Relaxed structures from a DFT study of a Si dangling bond (backed by two Si and one Ge) near the interface of HfO2/SiO2 on Si0.75Ge0.25(001) strained to Si

They can include metastable forms and reference structures, such as a clean host or a free molecule. Learned potentials proposed many of the starting structures, and made any amorphous part.

A reaction's end (ClGe22H4Hf33O130Si100, net moment 1 μB), relaxed in r2SCAN:
290
Lattice="10.8885 0 0 0 10.8885 0 1.0626 -0.3853 38.1647" pbc="T T T"
O 2.846 2.776 0.081
O 8.315 8.145 0.126
Si 4.054 3.871 0.217
Si 9.482 9.28 0.193
Si 1.599 1.758 0.326
Si 2.005 7.069 0.29
Si 4.076 9.401 0.275
Si 7.21 6.989 0.396
Si 7.51 1.811 0.483
Si 9.15 3.582 0.481
Ge 2.833 0.068 1.538
Si 0.25 8.149 1.493
Si 8.524 0.062 1.63
Si 5.684 2.785 1.603
Si 3.079 5.518 1.633
Ge 5.594 8.192 1.624
Ge 8.31 5.4 1.729
Ge 0.073 2.766 1.761
Si 4.301 1.387 2.932
Ge 1.564 4.224 2.99
Si 9.815 6.802 2.955
Si 1.525 9.533 2.965
Ge 7.027 9.626 2.962
Si 6.922 4.103 3.129
Si 4.342 6.818 3.104
Si 9.773 1.305 3.17
Ge 8.409 8.173 4.341
Si 5.62 0.054 4.366
Ge 2.939 2.75 4.35
Si 8.352 2.725 4.421
Si 0.209 5.52 4.428
Si 2.918 8.212 4.363
Si 0.265 -0.033 4.464
Si 5.657 5.486 4.508
Si 6.981 1.38 5.747
Si 1.573 6.867 5.749
Si 1.596 1.381 5.796
Si 4.264 4.119 5.779
Si 9.741 4.109 5.772
Si 7.048 6.844 5.817
Si 9.746 9.533 5.768
Si 4.292 9.561 5.76
Ge 8.36 0.016 7.13
Ge 5.619 2.732 7.137
Si 2.974 0.057 7.157
Si 0.217 2.747 7.152
Ge 2.912 5.496 7.156
Si 8.417 5.487 7.163
Si 5.663 8.209 7.158
Ge 11.076 8.162 7.164
Si 9.742 1.385 8.516
Si 1.55 4.12 8.543
Ge 7.006 4.135 8.532
Si 4.323 6.835 8.54
Ge 1.578 9.582 8.533
Si 4.301 1.385 8.579
Si 9.73 6.813 8.592
Si 7.012 9.549 8.557
Si 5.696 0.043 9.93
Si 11.041 0.016 9.898
Ge 8.366 2.716 9.941
Si 2.957 2.807 9.892
Si 5.64 5.483 9.938
Si 11.101 5.463 9.944
Si 8.364 8.195 9.936
Ge 2.97 8.193 9.95
Si 1.554 1.413 11.118
Si 9.705 4.131 11.28
Si 1.569 6.823 11.32
Si 6.992 6.841 11.287
Si 4.376 9.581 11.29
Si 9.701 9.556 11.34
Si 7.009 1.359 11.39
Si 4.319 4.126 11.35
Ge 2.952 0.124 12.504
Ge 11.066 2.678 12.534
Si 2.986 5.547 12.691
Ge 8.335 5.483 12.697
Si 11.095 8.192 12.673
Si 8.348 -0.008 12.787
Si 5.673 2.746 12.76
Ge 5.684 8.21 12.753
Ge 1.576 4.087 13.873
Si 1.636 9.611 13.87
Si 4.303 1.339 14.071
Si 9.78 1.335 14.052
Si 9.752 6.857 14.075
Si 6.992 4.109 14.175
Si 4.245 6.913 14.182
Ge 7.06 9.54 14.352
Si 2.657 2.522 15.221
Si 10.935 5.222 15.227
Si 0.552 0.202 15.299
Si 8.732 2.972 15.322
Si 3.25 8.766 15.326
Si 5.045 10.398 15.344
Si 5.846 5.77 15.457
Si 8.267 7.84 15.628
O 1.58 1.399 15.726
O 9.834 4.112 15.793
O 7.069 6.766 15.894
H 0.82 5.828 16.331
O 3.073 3.319 16.572
O 8.235 2.175 16.662
O 11.207 10.307 16.736
O 2.445 8.64 16.791
O 5.114 5.433 16.877
O 8.923 8.087 17.118
Si 1.279 9.377 17.665
O 6.492 3.541 17.954
Si 7.887 2.732 18.143
Si 2.609 3.377 18.12
O 10.084 5.937 18.159
O 1.091 3.98 18.251
Si 5.337 4.63 18.256
Si 9.799 7.517 18.369
O 11.221 8.299 18.402
O 9.239 3.51 18.633
O 2.693 1.886 18.722
O 3.856 4.195 18.79
Si 10.525 4.511 18.816
O 2.083 10.221 18.827
O 7.479 1.56 19.146
Cl 4.506 8.172 19.129
H 3.616 9.147 19.146
O 5.997 5.516 19.437
Si 2.108 0.745 19.685
O 9.005 7.746 19.787
O 0.589 1.21 20.024
O 6.692 10.14 20.154
Si 7.553 0.597 20.432
O 10.728 4.747 20.389
O 9.143 0.278 20.608
O 2.971 0.542 21.023
Si 6.378 5.158 20.974
Si 10.421 1.026 21.215
O 7.824 4.513 21.264
Si 9.16 7.99 21.39
Hf 5.935 8.794 21.368
O 5.266 4.124 21.583
O 6.33 6.635 21.663
O 7.093 1.269 21.816
O 3.258 5.75 21.836
O 10.321 8.953 21.785
O 10.072 2.416 22.05
Hf 9.715 4.461 22
O 9.296 6.575 22.232
O 4.156 8.229 22.208
O 7.788 8.546 22.162
O 2.832 3.123 22.311
O 1.551 7.695 22.303
Si 3.876 4.339 22.35
O 11.081 0.276 22.491
Si 2.998 7.156 22.579
O 5.38 10.279 22.697
Hf 3.145 1.009 22.961
O 11.292 4.816 23.31
Hf 0.682 9.22 23.296
Hf 7.547 6.623 23.48
O 2.564 9.95 23.462
Hf 6.565 0.835 23.675
O 4.89 1.947 23.734
O 1.596 1.804 23.911
O 3.833 4.562 24.01
O 6.461 4.982 23.979
Hf 10.437 1.525 24.118
O 8.854 4.845 24.101
O 8.416 1.966 24.164
O 3.31 7.146 24.247
Hf 1.836 3.816 24.344
O 5.87 7.571 24.254
Hf 4.454 9.158 24.258
O 11.449 7.806 24.822
Hf 10.412 6.017 24.897
O 8.708 7.427 24.94
O 10.624 10.583 24.886
O 6.222 10.121 25.024
O 3.714 0.329 25.207
Hf 7.502 3.584 25.169
Hf 5.029 5.885 25.161
O 10.988 3.057 25.419
O 1.357 5.457 25.645
O 6.573 1.647 25.688
Hf 4.532 2.18 25.875
O 2.709 2.998 26.069
O 5.584 3.983 26.095
Hf 2.148 7.294 26.173
O 3.701 8.757 26.171
O 6.691 6.239 26.499
O 3.748 5.995 26.682
O 8.594 9.744 26.674
O 9.764 5.971 26.768
Hf 6.811 -0.266 26.894
Hf 8.283 7.561 26.939
Hf 10.512 10.397 26.945
O 1.446 0.754 26.998
O 1.269 9.097 27.024
Hf 3.013 10.451 27.047
O 7.988 3.729 27.065
O 9.917 1.429 27.187
Hf 0.933 2.694 27.319
O 4.684 0.867 27.504
O 6.478 8.799 27.707
Hf 6.503 4.888 28.061
O 1.94 6.886 28.24
O 9.964 7.92 28.174
O 7.256 1.105 28.337
O 10.379 3.889 28.359
Hf 8.868 2.467 28.531
O 2.229 3.772 28.485
O 4.895 3.645 28.621
Hf 3.372 5.451 28.661
O 8.013 6.147 28.719
Hf 9.944 5.831 28.909
O 5.218 6.367 29.015
O 2.764 9.701 29.014
O 10.608 10.312 29.029
Hf 0.824 8.489 29.131
Hf 5.589 1.849 29.358
O 0.917 1.843 29.504
Hf 5.757 8.311 29.541
O 7.291 3.438 29.561
O 5.399 10.466 29.82
O 3.719 1.483 30.052
O 11.055 6.917 30.272
O 9.268 1.854 30.429
Hf 2.349 2.945 30.36
O 2.895 5.089 30.547
O 7.376 8.196 30.518
Hf 10.89 0.467 30.739
Hf 3.59 10.339 30.67
O 9.529 4.641 30.892
O 4.391 8.447 31.04
O 0.917 9.34 31.039
O 5.844 2.477 31.394
Hf 7.92 3.218 31.549
O 1.939 0.836 31.758
O 1.045 3.662 31.813
Si 10.567 4.481 32.111
Si 7.702 8.385 32.089
O 3.493 3.355 32.231
O 7.064 4.905 32.223
Hf 11.156 7.846 32.291
O 9.874 0.069 32.433
O 2.382 7.188 32.415
O 9.162 7.822 32.357
O 7.453 9.93 32.472
Hf 2.503 5.159 32.618
Si 4.825 2.576 32.669
O 7.8 1.684 32.788
O 11.224 5.79 32.778
O 6.489 7.568 32.899
O 3.202 9.815 32.854
O 4.255 1.094 33.046
Si 8.401 0.224 33.078
Si 2.741 0.454 33.145
O 4.714 5.92 33.094
Hf 4.045 7.929 33.108
O 9.744 3.566 33.211
Si 6.365 5.916 33.236
O 5.437 3.299 33.999
O 11.192 8.703 34.082
O 1.918 0.763 34.464
O 2.428 5.171 34.582
O 7.179 5.822 34.65
O 8.257 0.044 34.704
Si 9.968 3.417 34.87
O 3.408 7.587 34.969
O 11.497 2.868 35.207
O 8.778 2.49 35.415
O 9.63 4.897 35.413
O 9.253 7.454 35.391
O 3.48 2.529 35.48
Si 5.107 2.781 35.526
Si 10.752 8.123 35.513
Si 1.947 1.948 35.579
Si 8.482 6.045 35.605
Si 2.431 6.427 35.596
Si 7.797 1.221 35.709
O 6.184 1.547 35.666
O 11.813 6.96 35.882
O 5.444 3.781 36.774
O 10.812 9.203 36.76
O 1.853 1.263 37.046
O 2.844 5.859 37.067
O 7.869 5.975 37.11
O 8.12 0.759 37.215
H 5.791 9.59 37.234
H 10.716 3.636 37.331
O 4.023 7.918 37.965

A reaction's end (ClGe22H4Hf33O130Si100, net moment 1 μB), relaxed in r2SCAN:
290
Lattice="10.8885 0 0 0 10.8885 0 1.0626 -0.3853 38.1647" pbc="T T T"
O 2.844 2.791 0.073
O 8.312 8.161 0.12
Si 4.05 3.888 0.212
Si 9.478 9.296 0.19
Si 1.596 1.773 0.32
Si 2.001 7.083 0.284
Si 4.072 9.414 0.269
Si 7.207 7.005 0.393
Si 7.505 1.828 0.477
Si 9.147 3.597 0.475
Ge 2.831 0.082 1.531
Si 0.247 8.165 1.488
Si 8.518 0.078 1.626
Si 5.68 2.802 1.596
Si 3.073 5.532 1.628
Ge 5.59 8.207 1.62
Ge 8.307 5.415 1.723
Ge 0.07 2.78 1.756
Si 4.298 1.404 2.924
Si 9.812 6.817 2.949
Ge 1.561 4.238 2.986
Si 1.522 9.547 2.959
Ge 7.022 9.641 2.958
Si 6.919 4.118 3.123
Si 4.338 6.832 3.1
Si 9.769 1.319 3.165
Ge 2.936 2.763 4.345
Ge 8.407 8.187 4.334
Si 5.616 0.073 4.36
Si 8.348 2.74 4.417
Si 0.206 5.535 4.422
Si 2.913 8.226 4.359
Si 0.262 -0.02 4.459
Si 5.654 5.499 4.502
Si 6.98 1.395 5.744
Si 1.569 6.879 5.747
Si 1.592 1.394 5.79
Si 4.263 4.131 5.773
Si 9.737 4.125 5.765
Si 7.045 6.859 5.809
Si 9.745 9.545 5.763
Si 4.287 9.58 5.751
Ge 8.361 0.029 7.126
Ge 5.616 2.745 7.136
Si 0.213 2.76 7.143
Si 5.663 8.232 7.143
Si 2.966 0.067 7.155
Ge 2.912 5.507 7.15
Si 8.414 5.503 7.157
Ge 11.07 8.172 7.162
Si 9.744 1.398 8.512
Si 1.546 4.128 8.534
Ge 7.005 4.153 8.527
Si 4.322 6.862 8.518
Ge 1.567 9.592 8.535
Si 4.296 1.392 8.573
Si 9.723 6.826 8.594
Si 7.014 9.562 8.552
Si 5.694 0.05 9.923
Si 11.035 0.029 9.908
Ge 8.367 2.728 9.932
Si 2.949 2.812 9.886
Si 5.642 5.523 9.915
Si 11.099 5.472 9.937
Ge 2.967 8.2 9.942
Si 8.36 8.212 9.944
Si 1.563 1.411 11.131
Si 9.71 4.135 11.274
Si 4.311 4.166 11.299
Si 1.563 6.833 11.313
Si 6.985 6.861 11.297
Si 4.377 9.581 11.28
Si 6.999 1.38 11.375
Si 9.686 9.576 11.36
Ge 2.992 0.133 12.522
Ge 11.061 2.67 12.54
Si 5.659 2.8 12.699
Si 2.971 5.536 12.678
Ge 8.346 5.497 12.687
Si 11.111 8.215 12.674
Si 8.319 0.023 12.808
Ge 5.659 8.211 12.766
Ge 1.582 4.064 13.878
Si 1.663 9.624 13.88
Si 4.329 1.412 14.006
Si 9.775 1.343 14.072
Si 6.991 4.111 14.136
Si 9.782 6.856 14.059
Si 4.213 6.887 14.182
Ge 7.036 9.537 14.358
Si 2.681 2.493 15.247
Si 10.941 5.215 15.233
Si 0.55 0.194 15.3
Si 8.712 2.989 15.322
Si 5.849 5.75 15.429
Si 3.176 8.687 15.388
Si 8.278 7.825 15.607
O 1.598 1.373 15.741
O 9.818 4.127 15.793
O 7.105 6.717 15.831
Si 5.218 9.796 15.955
H 0.808 5.83 16.343
O 3.056 3.329 16.583
O 8.179 2.226 16.664
O 11.156 10.268 16.701
O 2.338 8.554 16.827
O 5.14 5.421 16.861
H 5.697 8.772 16.94
O 8.874 8.081 17.121
Cl 5.024 0.546 17.208
Si 1.217 9.374 17.691
Si 2.586 3.418 18.13
O 6.48 3.569 18.073
Si 7.868 2.74 18.167
O 1.068 4.027 18.232
O 10.031 5.945 18.171
Si 5.321 4.676 18.275
Si 9.739 7.524 18.384
O 11.141 8.324 18.449
O 9.234 3.5 18.649
O 2.649 1.955 18.779
O 3.829 4.253 18.786
Si 10.502 4.525 18.816
O 1.964 10.293 18.795
O 7.492 1.525 19.135
O 5.945 5.608 19.447
Si 2.047 0.768 19.673
O 8.938 7.742 19.806
O 11.421 1.255 20.034
O 6.652 10.091 20.141
Si 7.519 0.563 20.417
O 10.723 4.757 20.39
O 9.104 0.242 20.636
O 2.902 0.567 21.025
Si 6.378 5.201 20.958
Si 10.375 1.028 21.217
O 7.82 4.537 21.226
Si 9.166 7.999 21.397
Hf 5.985 8.809 21.459
O 5.272 4.167 21.581
O 6.374 6.668 21.673
O 10.348 8.951 21.746
O 7.045 1.238 21.799
O 3.236 5.759 21.816
Hf 9.701 4.468 21.987
O 4.138 8.232 22.043
O 10.023 2.42 22.054
O 9.299 6.586 22.245
O 7.833 8.585 22.229
O 2.841 3.141 22.311
Si 3.876 4.366 22.339
O 1.538 7.701 22.301
O 11.041 0.282 22.495
Si 3 7.186 22.524
O 5.378 10.28 22.728
Hf 3.131 1.033 22.934
O 11.277 4.818 23.302
Hf 0.68 9.233 23.278
O 2.572 9.956 23.444
Hf 7.562 6.64 23.498
Hf 6.563 0.853 23.685
O 4.884 1.957 23.735
O 1.58 1.818 23.888
O 3.827 4.598 23.999
O 6.454 5.006 23.974
Hf 10.424 1.541 24.114
O 8.845 4.865 24.108
O 8.397 1.982 24.159
O 3.329 7.205 24.2
O 5.862 7.613 24.208
Hf 1.833 3.831 24.325
Hf 4.425 9.193 24.279
O 11.449 7.828 24.814
Hf 10.415 6.034 24.888
O 8.717 7.455 24.947
O 10.622 10.603 24.889
O 6.206 10.148 25.043
Hf 5.022 5.919 25.139
O 3.701 0.335 25.212
Hf 7.488 3.606 25.166
O 10.986 3.074 25.411
O 1.365 5.48 25.621
O 6.565 1.672 25.696
Hf 4.525 2.197 25.87
O 2.703 3.014 26.052
O 5.572 4.009 26.086
Hf 2.141 7.317 26.163
O 3.7 8.771 26.182
O 6.687 6.269 26.477
O 3.744 6.022 26.662
O 8.588 9.77 26.677
O 9.776 5.995 26.764
Hf 6.804 -0.245 26.907
Hf 8.283 7.586 26.939
Hf 10.507 10.42 26.942
O 1.442 0.776 27.003
O 1.265 9.12 27.021
O 7.982 3.756 27.058
Hf 3.006 10.473 27.055
O 9.911 1.453 27.184
Hf 0.926 2.716 27.308
O 4.677 0.891 27.504
O 6.479 8.815 27.707
Hf 6.496 4.915 28.045
O 1.929 6.903 28.224
O 9.959 7.945 28.174
O 7.252 1.133 28.341
O 10.376 3.913 28.354
Hf 8.863 2.494 28.528
O 2.227 3.791 28.472
O 4.89 3.67 28.611
Hf 3.365 5.472 28.646
O 8.009 6.171 28.703
Hf 9.942 5.854 28.903
O 5.21 6.389 29
O 2.757 9.719 29.018
O 10.605 10.334 29.027
Hf 0.82 8.512 29.129
Hf 5.584 1.88 29.353
O 0.911 1.867 29.5
Hf 5.752 8.328 29.539
O 7.286 3.468 29.554
O 5.395 10.483 29.81
O 3.715 1.506 30.048
O 11.054 6.937 30.267
O 9.263 1.88 30.424
Hf 2.344 2.969 30.351
O 2.89 5.113 30.533
O 7.37 8.208 30.516
Hf 10.886 0.49 30.736
Hf 3.592 10.361 30.669
O 9.525 4.666 30.885
O 4.389 8.469 31.039
O 0.908 9.362 31.038
O 5.839 2.503 31.387
Hf 7.915 3.243 31.543
O 1.934 0.857 31.753
O 1.041 3.687 31.804
Si 10.562 4.504 32.104
Si 7.697 8.406 32.086
O 3.489 3.38 32.221
O 7.06 4.93 32.218
Hf 11.15 7.868 32.289
O 9.868 0.094 32.428
O 2.379 7.212 32.41
O 9.158 7.845 32.354
O 7.448 9.953 32.46
Hf 2.499 5.184 32.608
Si 4.82 2.601 32.662
O 7.792 1.707 32.78
O 11.219 5.813 32.772
O 6.485 7.592 32.9
O 3.199 9.838 32.85
O 4.25 1.118 33.036
Si 8.394 0.247 33.071
Si 2.736 0.476 33.14
O 4.71 5.943 33.088
Hf 4.04 7.951 33.107
O 9.739 3.587 33.203
Si 6.36 5.939 33.233
O 5.43 3.322 33.993
O 11.188 8.725 34.079
O 1.913 0.783 34.458
O 2.424 5.191 34.572
O 7.173 5.841 34.647
O 8.248 0.064 34.695
Si 9.964 3.437 34.864
O 3.402 7.606 34.965
O 11.492 2.889 35.199
O 8.773 2.509 35.406
O 9.625 4.917 35.406
O 9.247 7.474 35.386
O 3.474 2.55 35.472
Si 5.102 2.803 35.52
Si 10.747 8.142 35.51
Si 1.942 1.969 35.575
Si 8.477 6.064 35.602
Si 2.425 6.445 35.59
Si 7.791 1.241 35.703
O 6.178 1.569 35.659
O 11.807 6.977 35.875
O 5.438 3.802 36.768
O 10.808 9.22 36.757
O 1.849 1.283 37.04
O 2.838 5.874 37.06
O 7.865 5.992 37.106
O 8.115 0.778 37.207
H 5.789 9.602 37.228
H 10.711 3.65 37.324
O 4.021 7.931 37.958

A reaction's end (ClGe22H4Hf33O130Si100, net moment 1 μB), relaxed in r2SCAN:
290
Lattice="10.8885 0 0 0 10.8885 0 1.0626 -0.3853 38.1647" pbc="T T T"
O 2.851 2.774 0.118
Si 4.059 3.871 0.209
O 8.322 8.144 0.158
Si 9.488 9.278 0.178
Si 1.601 1.756 0.324
Si 2.011 7.062 0.272
Si 4.086 9.401 0.266
Si 7.215 6.984 0.387
Si 7.515 1.807 0.468
Si 9.159 3.58 0.471
Ge 2.842 0.064 1.541
Si 0.26 8.149 1.487
Si 8.532 0.062 1.627
Si 5.694 2.785 1.601
Si 3.083 5.517 1.632
Ge 5.602 8.191 1.626
Ge 8.317 5.393 1.729
Ge 0.074 2.765 1.769
Si 4.311 1.386 2.924
Si 9.824 6.799 2.942
Ge 1.571 4.223 2.983
Si 1.532 9.529 2.96
Ge 7.035 9.626 2.954
Si 6.929 4.099 3.128
Si 4.346 6.817 3.099
Si 9.776 1.301 3.17
Ge 8.418 8.169 4.341
Si 5.628 0.053 4.37
Ge 2.947 2.747 4.354
Si 8.358 2.723 4.426
Si 0.212 5.516 4.43
Si 2.924 8.21 4.365
Si 0.273 -0.036 4.463
Si 5.664 5.484 4.506
Si 6.99 1.376 5.748
Si 1.58 6.861 5.745
Si 1.602 1.378 5.793
Si 4.273 4.117 5.775
Si 9.748 4.106 5.772
Si 7.056 6.841 5.812
Si 9.756 9.529 5.764
Si 4.299 9.559 5.759
Ge 8.37 0.009 7.138
Ge 5.627 2.73 7.145
Si 2.98 0.054 7.161
Si 0.225 2.744 7.156
Ge 2.92 5.491 7.162
Si 8.423 5.483 7.167
Si 5.673 8.206 7.161
Ge 11.083 8.158 7.169
Si 9.75 1.382 8.518
Si 1.557 4.114 8.545
Ge 7.013 4.133 8.534
Si 4.334 6.831 8.537
Ge 1.584 9.578 8.532
Si 4.307 1.382 8.579
Si 9.736 6.809 8.592
Si 7.022 9.542 8.559
Si 5.704 0.04 9.932
Si 11.05 0.011 9.912
Si 2.966 2.805 9.901
Si 11.109 5.46 9.948
Si 8.373 8.187 9.947
Ge 8.37 2.709 9.954
Si 5.648 5.481 9.952
Ge 2.977 8.187 9.955
Si 1.572 1.403 11.121
Si 9.711 4.13 11.279
Si 1.577 6.817 11.32
Si 7.001 6.835 11.298
Si 9.707 9.549 11.348
Si 4.389 9.571 11.283
Si 7.01 1.353 11.396
Si 4.326 4.123 11.361
Ge 2.973 0.119 12.519
Ge 11.073 2.668 12.54
Si 2.993 5.549 12.704
Ge 8.343 5.473 12.724
Si 11.112 8.188 12.681
Si 8.342 -0.022 12.794
Si 5.676 2.741 12.777
Ge 5.694 8.203 12.763
Ge 1.573 4.087 13.868
Si 1.664 9.599 13.869
Si 9.785 1.319 14.038
Si 4.3 1.34 14.088
Si 9.763 6.861 14.081
Si 6.994 4.095 14.194
Si 4.244 6.927 14.193
Ge 7.042 9.539 14.358
Si 2.64 2.522 15.237
Si 10.939 5.219 15.242
Si 0.55 0.179 15.294
Si 8.74 2.942 15.34
Si 3.263 8.784 15.377
Si 5.067 10.436 15.43
Si 5.844 5.772 15.473
Si 8.274 7.849 15.64
O 1.567 1.387 15.713
O 9.841 4.094 15.765
O 7.094 6.752 15.841
H 0.837 5.818 16.337
O 3.042 3.348 16.561
O 8.27 2.12 16.664
O 11.169 10.248 16.679
H 5.326 -0.011 16.827
O 2.437 8.667 16.801
O 5.111 5.474 16.883
O 8.913 8.097 17.116
Si 1.261 9.389 17.689
O 6.457 3.509 17.759
Si 7.852 2.744 18.12
Si 2.598 3.407 18.129
O 10.069 5.94 18.119
O 1.072 4 18.236
Si 5.354 4.611 18.235
Si 9.79 7.514 18.376
O 11.212 8.281 18.384
O 9.197 3.546 18.582
O 2.703 1.917 18.709
O 3.86 4.221 18.765
Si 10.497 4.521 18.809
O 1.929 10.324 18.805
O 7.409 1.657 19.191
Cl 4.769 8.141 19.16
O 6.126 5.341 19.432
Si 2.079 0.795 19.682
O 8.998 7.736 19.779
O 0.599 1.362 20.052
O 6.719 10.217 20.208
O 10.686 4.751 20.375
Si 7.555 0.666 20.465
O 9.159 0.384 20.562
O 2.938 0.573 21.014
Si 6.369 5.099 21.009
Si 10.429 1.094 21.223
Hf 5.828 8.762 21.206
O 7.812 4.478 21.361
Si 9.105 8.001 21.388
O 5.229 4.083 21.589
O 6.274 6.583 21.662
O 3.246 5.755 21.846
O 10.25 8.979 21.799
O 7.125 1.332 21.86
Hf 9.713 4.489 22.029
O 10.075 2.453 22.102
O 7.7 8.506 22.101
O 9.281 6.589 22.233
O 2.794 3.132 22.325
O 1.536 7.714 22.289
O 4.152 8.239 22.256
Si 3.85 4.338 22.362
O 11.067 0.291 22.476
Si 2.979 7.163 22.581
O 5.218 10.397 22.689
Hf 3.167 0.982 22.945
O 11.297 4.847 23.32
Hf 0.653 9.228 23.283
Hf 7.504 6.635 23.452
O 2.526 9.96 23.489
Hf 6.508 0.838 23.664
O 4.866 2.002 23.76
O 1.603 1.786 23.931
O 3.814 4.564 24.023
O 6.448 4.98 23.994
Hf 10.433 1.525 24.119
O 8.848 4.842 24.108
O 8.414 1.964 24.204
Hf 4.454 9.165 24.236
Hf 1.824 3.8 24.339
O 3.278 7.138 24.252
O 5.849 7.558 24.277
O 11.43 7.811 24.815
Hf 10.397 6.024 24.896
O 8.678 7.423 24.936
O 10.608 10.575 24.883
O 6.249 10.095 24.983
O 3.737 0.327 25.223
Hf 7.5 3.579 25.162
Hf 5.011 5.884 25.165
O 10.977 3.061 25.419
O 6.546 1.63 25.694
O 1.332 5.459 25.664
Hf 4.515 2.195 25.877
O 2.69 3.008 26.085
O 5.578 3.985 26.117
Hf 2.132 7.296 26.156
O 3.686 8.757 26.162
O 6.668 6.245 26.521
O 3.732 5.994 26.691
O 8.586 9.738 26.677
O 9.733 5.969 26.77
Hf 6.807 -0.264 26.858
Hf 8.262 7.556 26.923
Hf 10.505 10.395 26.93
O 1.435 0.754 27.001
O 1.254 9.095 27.024
Hf 3.01 10.451 27.032
O 7.972 3.719 27.07
O 9.91 1.426 27.187
Hf 0.92 2.697 27.306
O 4.663 0.878 27.523
O 6.453 8.813 27.702
Hf 6.482 4.88 28.058
O 1.921 6.886 28.244
O 9.95 7.911 28.178
O 7.243 1.089 28.333
O 10.361 3.882 28.366
Hf 8.849 2.458 28.517
O 2.204 3.778 28.497
O 4.872 3.641 28.641
Hf 3.353 5.458 28.654
O 7.997 6.129 28.734
Hf 9.925 5.829 28.894
O 5.197 6.369 29.024
O 2.757 9.689 29.006
O 10.596 10.308 29.029
Hf 0.811 8.485 29.117
Hf 5.571 1.83 29.344
O 0.909 1.838 29.521
Hf 5.744 8.313 29.528
O 7.271 3.418 29.564
O 5.377 10.459 29.835
O 3.705 1.474 30.074
O 11.035 6.917 30.281
O 9.25 1.841 30.431
Hf 2.344 2.944 30.355
O 7.363 8.203 30.515
O 2.883 5.094 30.556
Hf 10.876 0.463 30.728
Hf 3.562 10.328 30.664
O 9.513 4.622 30.91
O 4.379 8.438 31.047
O 0.924 9.335 31.036
O 5.838 2.455 31.404
Hf 7.906 3.201 31.532
O 1.928 0.824 31.777
O 1.041 3.657 31.82
Si 10.56 4.47 32.116
Si 7.692 8.388 32.081
O 3.488 3.354 32.239
O 7.061 4.891 32.233
Hf 11.144 7.836 32.264
O 9.869 0.057 32.438
O 2.37 7.184 32.424
O 9.151 7.83 32.365
O 7.438 9.931 32.481
Hf 2.491 5.154 32.603
Si 4.817 2.569 32.668
O 7.803 1.687 32.814
O 11.211 5.784 32.784
O 6.486 7.563 32.899
O 3.204 9.81 32.874
Si 8.398 0.219 33.075
O 4.243 1.101 33.089
O 4.711 5.914 33.103
Hf 4.042 7.924 33.089
Si 2.736 0.446 33.153
O 9.756 3.554 33.233
Si 6.36 5.912 33.23
O 5.431 3.296 34.004
O 11.198 8.687 34.078
O 1.916 0.754 34.482
O 2.418 5.16 34.585
O 8.259 0.035 34.709
O 7.177 5.821 34.653
Si 9.972 3.411 34.877
O 3.412 7.584 34.977
O 11.497 2.864 35.241
O 8.79 2.483 35.449
O 9.628 4.887 35.438
O 9.257 7.447 35.411
O 3.481 2.524 35.516
Si 5.107 2.776 35.518
Si 10.761 8.111 35.5
Si 1.948 1.943 35.582
Si 8.481 6.039 35.597
Si 2.435 6.423 35.58
Si 7.799 1.215 35.702
O 6.187 1.548 35.685
O 11.821 6.961 35.911
O 5.444 3.777 36.778
O 10.808 9.2 36.756
O 1.853 1.258 37.06
O 2.854 5.85 37.063
O 7.866 5.975 37.112
O 8.113 0.744 37.219
H 5.802 9.592 37.229
H 10.747 3.654 37.34
O 4.035 7.915 37.976
